Simulation summary

Calculations on the reaction O-[C4H11Si]* + MoO2Cl2 → O-MoOCl2(O[C4H11Si])* at a full inhibitor layer of butylsilane (bound by SiH3(nBu) + H* → SiC4H11* + H2; 2.7 per nm²), less one molecule per cell, on amorphous Al2O3 with 7.2 OH per nm² (1.11 nm² cell) with optB88-vdW//r²SCAN+rVV10 (remark: not checked against measurements; an unconfirmed saddle; one patch of a glass that a learned potential made; the slab has a lower form; the top may be a constrained point on the way into the layer) yield an ETS − E(separated reactants) of -0.18 eV and an activation energy Ea referenced to the adsorbed state of 0.54 eV.
With transition-state theory on r²SCAN+rVV10, we obtain for the reaction O-H* + Hf(OiPr)4 → O-Hf(OiPr)3* + iPrOH (Hf(OiPr)4 = tetraisopropoxohafnium) at a full inhibitor layer of bis(dimethylamino)dimethylsilane (bound by SiMe2(NMe2)2 + H* → SiC4H12N* + C2H7N; 1.7 per nm²), less one molecule per cell, on a-HfO2 (6.7 OH/nm²) (A = 1.19 nm², P = 10 Pa) (remark: not checked against measurements; one patch of a glass that a learned potential made; with estimated vibrations) a decadic logarithm of the reverse reaction rate constant, k in s⁻¹, at 250 °C of 7.8, a kB T² d ln k_des/dT for the gaseous product at 250 °C of 0.68 eV, a log10 of the frequency factor for desorption of the gaseous product in s⁻¹ at 250 °C of 17.4, a log10 of the desorption rate constant of the gaseous product in s⁻¹ at 250 °C of 10.8 and a log10 of the reactive sticking probability at 250 °C of 0.0.
Calculations on the reaction Ru(tmm)(CO)3 → Ru(tmm)(CO)2* + CO (Ru(tmm)(CO)3 = tricarbonyl(trimethylenemethane)ruthenium) at a full inhibitor layer of 3-hexyne (bound by hexyne + H* → C6H11*; 3.1 per nm²) on TiN(111) capped by 1 ML O in the next-layer N positions, with one in three O bearing H (1.62 nm² of surface per supercell) with r²SCAN+rVV10 (remark: not checked against measurements; from a constrained structure, not a true saddle) yield an ETS − E(separated reactants) of 5.30 eV, an activation energy Ea referenced to the adsorbed state of 5.75 eV and a change in transition-state energy on inhibition, inhibited minus uninhibited, most favourable site on each surface of 4.21 eV.
Calculations on the reaction AlCl3 → AlCl2* + Cl* at a full inhibitor layer of aniline (bound by aniline → C6H6N* + ½ H2; 2.7 per nm²), less one molecule per cell, on W(110) (clean surface) (1.48 nm² of surface per supercell) with r²SCAN+rVV10 yield a length of the reacting Al–Cl bond in the transition-state structure of 2.80 angstrom, a length of the reacting Al–W bond in the transition-state structure of 2.88 angstrom and a length of the reacting Cl–W bond in the transition-state structure of 2.52 angstrom.